compound	space group	system	method	remark	H(ε = 5%) − H(ε = 0) in tension [meV per atom]	H(ε = 7.5%) − H(ε = 0) in tension [meV per atom]	H(ε = 10%) − H(ε = 0) in tension [meV per atom]	H(ε = 12.5%) − H(ε = 0) in tension [meV per atom]	H(ε = 15%) − H(ε = 0) in tension [meV per atom]	H(ε = 17.5%) − H(ε = 0) in tension [meV per atom]
elemental ruthenium	Fm-3m, No. 225	under a constant hydrostatic tension of 2 GPa, in tension along [111], other stresses relaxed, stress and strain counted from the hydrostatic state	r²SCAN	past the first instability in r2SCAN	56.3	119.3	198.7	289.7	387.8	489.3